| Crystal | Case | Method | Remark | Result |
|---|---|---|---|---|
| a free-standing (011) film of 8 cation layers cut from polar orthorhombic (Pca21) Hf0.5Zr0.5O2 | polar axis c, Hf and Zr in alternate planes, at +3% biaxial strain, bare, faces named by its polarization as cut | one-shot HSE06 on r²SCAN+rVV10 orbitals and geometries | not checked against measurements; the film left that phase as it relaxed, and what it became depends on the search | (E_slab − N·E_bulk)/(2A), with E_bulk at the same strain as the slab 1.256 J/m^2; energy with respect to strain-free monoclinic bulk (P21/c) 517.4 meV per cation |
| freestanding (001)-oriented nonpolar Pbcn ZrO2 thin film with a thickness of 2 cation layers | indexing cell: 5.0 × 5.6 × 5.2 Å, adsorbates: none | r²SCAN+rVV10 | not checked against measurements; the Pbcn crystal isn't quite a minimum; the film left that phase as it relaxed, and what it became depends on the search | slab energy in excess of the bulk crystal divided by the total area of both surfaces 1.470 J/m^2; ΔE_tot w.r.t. the bulk P21/c phase 1437.9 meV per cation; absolute electrostatic potential energy difference between the vacuum regions on either side of the slab 0.00 eV |
| a free-standing (011) film of 8 cation layers cut from polar orthorhombic (Pca21) HfO2 | polar axis c, 1×2 cell, with 3 × (OH⁻ added on the positive face and H⁺ added on the negative face) per 74 Å² cell | PBEsol on r²SCAN+rVV10 geometries | not checked against measurements; includes the effect of the field from its faces' net charge; it may have no barrier to the lower form; only metastable | surface excess energy per unit area relative to the parent crystal and gaseous H2O at 0 K, averaged over both sides 1.057 J/m^2; E_rel w.r.t. monoclinic P21/c bulk and H2O(g) at 0 K 366.2 meV per cation |